DFT results

We ran PBEsol on r2SCAN+rVV10 geometries on a superlattice of alternating (001) layers of anatase TiO2 and SnO2 (2 and 2 cation planes in turn, stress-free, space group Pmma, the ideal anatase cell's axes a ≤ b) (remark: not checked against measurements) and found that its mean Born dynamical charge of tin in the a direction is 3.98 e, its average Sn Born charge Z* parallel to b is 4.14 e, its avg. Sn Born effective charge (BEC, cc component) is 4.91 e, its mean Born dynamical charge of titanium in the a direction is 6.62 e, its average Ti Born charge Z* parallel to b is 6.09 e and its avg. Ti Born effective charge (BEC, cc component) is 4.80 e. We ran PBEsol on r2SCAN+rVV10 geometries on anatase SnO2 (stress-free, space group I41/amd, the ideal anatase cell's axes a ≤ b) (remark: not checked against measurements) and found that its mean Born dynamical charge of tin in the a direction is 4.17 e, its average Sn Born charge Z* parallel to b is 4.17 e, its avg. Sn Born effective charge (BEC, cc component) is 4.14 e, its mean Born dynamical charge of oxygen in the a direction is -2.09 e, its average O Born charge Z* parallel to b is -2.09 e and its avg. O Born effective charge (BEC, cc component) is -2.07 e.